We ran ωB97M-V/SMD//B3LYP-D4 on the first intermediate in the aqueous cleavage of the Si-C bond of Si(OH)3-CH3 (a cluster model of a low-k organosilicate) by acid hydrolysis with H3O⁺ (2 further explicit waters, etchant at 1 mol/L, dissociative path; at this point: with the bond broken and nothing in its place) and found that its Si-C Wiberg bond order (bond to the leaving group) is 0.04, its intrinsic atomic orbital charge on the central Si is 1.99 e and its intrinsic atomic orbital charge on the leaving C is -0.66 e.
When gaseous TaCl4(NH2) (name: amidotetrachlorotantalum) is calculated with G0W0@ωB97X-D3(BJ)//ωB97X-D3(BJ) (remark: not checked against measurements), the binding energy of occupied level 7 (counted from the highest, with levels of like energy grouped) is 13.6 eV, the binding energy of occupied level 8 (counted from the highest, with levels of like energy grouped) is 13.9 eV, the binding energy of occupied level 9 (counted from the highest, with levels of like energy grouped) is 14.5 eV, the binding energy of occupied level 10 (counted from the highest, with levels of like energy grouped) is 15.3 eV, the binding energy of occupied level 11 (counted from the highest, with levels of like energy grouped) is 17.8 eV and the binding energy of occupied level 12 (counted from the highest, with levels of like energy grouped) is 24.7 eV.
When a C–C defect pair (C_N–C_N) in aluminum nitride (charge -1, spin 1/2, about Cs symmetry, nucleus: C with 4 Al at 1.91 to 1.96 Å, part of the defect, 2.99 Å from the atom with the most spin) is calculated with HSE06 hybrid DFT, the principal ¹³C hyperfine value (smallest in size) is 9.74 MHz, the principal ¹³C hyperfine value (middle in size) is 10.5 MHz, the principal ¹³C hyperfine value (largest in size) is 113 MHz and the core-polarization part of the isotropic ¹³C hyperfine coupling is -38.5 MHz.
When an In atom (bonded to 4 O; 3.51 Å from the defect) at two interstitial H from a split H2 (charge 0; as one H on metal and a hydroxyl; the metals nearest to either H are Zn at 1.6 Å, Zn at 2.3 Å, Zn at 2.4 Å, Zn at 2.4 Å and Zn at 2.6 Å) in amorphous indium zinc oxide with an atomic In:Zn ratio of 1:3 is calculated with r2SCAN meta-GGA (remark: such values missed their lab check, which had only other elements; a learned potential made the glass; the sign means little, as η is near 1), the quadrupole coupling C_Q of ¹¹⁵In is 191 MHz and the field-gradient asymmetry η is 0.92.
We ran optB86b-vdW on a bilayer of PtSSe (S-Pt-Se from the bottom) on PtSSe (Se-Pt-S from the bottom) in AcB AcB stacking (sites labeled bottom to top, uppercase for anions and lowercase for cations) (remark: not checked against measurements) and found that its interlayer shear mode of rigid layers is 31.4 cm-1 and its interlayer breathing mode of rigid layers is 30.2 cm-1.
When Nb on Hf's site next to interstitial F in monoclinic HfO2 in P21/c (charge +1, spin 1/2, about C1 symmetry) is calculated with PBEsol on HSE06 geometries, the net spin on all the F atoms is 0.11 electrons, the net spin on all the Hf atoms is -0.01 electrons, the net spin on all the Nb atoms is 0.00 electrons and the net spin on all the O atoms is 0.91 electrons.
When a H–Ge defect pair (H_i–Ge_Si) in beta-silicon nitride (spin-polarized, total moment 0 μB at charge state +1 and 1 μB at charge state 0) is calculated with DD-r2SCAN (remark: it has rearranged away from the named sites; one charge is never the lowest (negative U)), the mass-weighted displacement ΔQ between the charge states (+1/0) is 11.34 amu^½ Å and the largest displacement of an atom between the charge states (+1/0) is 1.42 Å.
We ran r2SCAN on r2SCAN+rVV10 geometries on an unsupported (0001) slab of corundum-type α-Al2O3 (space group R-3c) containing 7 cation layers (clean 2×2 slab cell, 1 Ga replacing Al per 78 Å² cell, dopants one cation layer below the surface, indices w.r.t. the 4.8 × 4.8 × 13.0 Å cell) (remark: not checked against measurements) and found that its solution energy (taking up β-Ga2O3 and giving off corundum) is 0.204 eV per Ga and its change on doping in the vacuum-level step (face near the dopants minus far face) is -0.01 eV.
When randomly placed interstitial O atoms in Ni2Al3 in P-3m1 (6.0 per 100 lattice sites, begun near sites of Ni, with those atoms pushed between the sites instead) is calculated with r2SCAN on PBEsol geometries (remark: not fully relaxed), the rough share of the projected density of states at the Fermi level (on Al) is 14 %, the rough share of the projected density of states at the Fermi level (on Ni) is 84 % and the rough share of the projected density of states at the Fermi level (on O) is 2 %.
When AlSb (F-43m) with Si on 3.12% of the Sb sites (5.4×10²⁰ cm⁻³) (periodic array of neutral dopants, at the undoped r2SCAN+rVV10 lattice, no spin-orbit coupling) is calculated with HSE06 on r2SCAN geometries (remark: not checked against measurements), the number of free holes per dopant is 1 and the theoretical band gap of the undoped host is 1.739 eV.
We ran optB86b-vdW on r2SCAN geometries on Ti-site Sc (Sc_Ti) in titanium disilicide in Cmcm, No. 63 (remark: not checked against measurements) and found that its solution energy (against bulk Sc and bulk Ti) is 0.09 eV.
When the reaction Ta-N + CH3OH → Ta-OCH3 + H-N of one molecule with one Ta-N bond in amorphous-phase Ta3N5 (for the bond with the lowest-energy transition state found) is calculated with r2SCAN on r2SCAN+rVV10 geometries (remark: barely checked against measurements; a learned potential made the glass; probably about 0.2 eV too low, to judge by coupled cluster on molecules; the search is unsure in glasses with a metal; the molecule may have easier ways to react; the attacked bond doesn't fully break; includes the molecule's move from another atom, where it may react more easily), the activation barrier (from the molecule's lowest state beside the bond) is 0.52 eV.
We ran PBE0-D3(BJ)/SMD//B3LYP-D4 on Zr–N bond breaking by OH⁻(aq) in the Zr(OH)3-NHZr(OH)3 cluster model of an oxidized Zr nitride surface (1 M etchant, +3 explicit H2O, hydrolytic cleavage) (remark: this method missed its lab check; the change with temperature is unreliable; the metal has fewer neighbors than in many solids, so may react far more easily than its film; the metal may hold too few waters; ωB97M-V's barriers on metals are below measured ones; forms with a further bridge, which can be much lower, were left out) and found that its log10 of the Eyring rate per bond in s⁻¹ (80 °C, 1 mol/L of etchant) is 5.2.
We ran r2SCAN meta-GGA on an O atom (bonded to 2 Ga and 1 Zn; 3.98 Å from the defect) at interstitial H (charge -1; as a hydroxyl; nearest metals Ga at 2.3 Å, Ga at 2.4 Å, Ga at 2.6 Å, Zn at 2.7 Å and Ga at 3.1 Å) in amorphous gallium zinc oxide with an atomic Ga:Zn ratio of 5:1 (remark: such values missed their lab check; a learned potential made the glass; metals trap two of the electrons) and found that its quadrupole coupling C_Q of ¹⁷O is 5.41 MHz and its field-gradient asymmetry η is 0.41.
When the transition state in the aqueous cleavage of the Ge-H bond of Ge(GeH3)3-H (a cluster model of germanium) by HF2⁻ with NH4⁺ (3 further explicit waters, etchant at 1 mol/L, its parts already together, direct path with no adduct; at this point: Ge-F forms, Ge-H breaks and H transfer) is calculated with ωB97M-V/SMD//B3LYP-D4, the Ge-H Wiberg bond order (bond to the leaving group) is 0.34, the intrinsic atomic orbital charge on the central Ge is 0.30 e, the intrinsic atomic orbital charge on the leaving H is -0.23 e and the Ge-F Wiberg bond order (forming bond) is 0.31.
We ran LAK on r2SCAN geometries on a Zn atom (bonded to 5 O at 1.89 to 2.40 Å) in amorphous indium zinc oxide with an atomic In:Zn ratio of 1:2 (sample 4, generated by quenching, no defect introduced) (remark: such values missed their lab check; a learned potential made the glass) and found that its quadrupole coupling C_Q of ⁶⁷Zn is -29.0 MHz.